Simulation summary

Formula; Space group; Method; Remark; Result
monoclinic Be2Ti5O12; P2/m; r²SCAN+U; -; net magnetization 0.00 Bohr magnetons per atom
orthorhombic BiSbSe3; Pnma; r²SCAN+D4; -; formation energy from the elements -0.35 eV per atom
monoclinic Y2CoTiO6; P2_1/c; r²SCAN+U; -; crystal density 5.55 g/cc
rhombohedral Pr2AlRhO6; R-3; r2SCAN; -; "crystal density 7.33 g/cc; signed distance to the hull of all other phases (positive above) 22 meV per atom"
orthorhombic CdRhF7; Cmcm; r2SCAN; -; calculated VBM–CBM gap 0.36 eV
tetragonal KAgTe; I4_1/amd; PBE; -; "crystal density 3.11 g/cc; signed distance to the hull of all other phases (positive above) 81 meV per atom; E_coh per atom 2.52 eV per atom"
orthorhombic MnFeNiAs; Cmcm; r2SCAN; the magnetic order is undecided; net magnetization 0.00 Bohr magnetons per atom
FeTeCl7; P1; r²SCAN+rVV10; -; "maximum on-site magnetic moment 3.73 μB; μ_0M_s 0.00 T; energy change from FM to the most stable non-FM ordering -4 meV per magnetic atom"
cubic CsSrCl3; P2_13; r2SCAN; -; net magnetization 0.00 Bohr magnetons per atom
monoclinic RbCoF4; P2_1/c; r²SCAN+U; -; crystal density 4.08 g/cc
hexagonal CaPt2Pb; P6_3/mmc; r²SCAN+rVV10; -; formation energy from the elements -0.61 eV per atom
TaV2H; P63/mmc; r2SCAN; -; calculated VBM–CBM gap 0.00 eV